First-principles data

Compound  System  Theory  Remark  Mean internuclear distance r of the bonds taking part in the stretch [angstrom]
amorphous SiO2 surface with 4.1 OH groups per nm²  band of the C-H stretch of CH2 bonded to C and N (the 3rd highest in wavenumber of 3 such; one mode per cell) at the reacting site after the step O-H* + SiMe3(NC4H8) → O-SiMe2(NC4H8)* + CH4, 1.5 nm² cell  rev-vdW-DF2  one small patch, and a learned potential made the glass; the product may have lower forms  1.107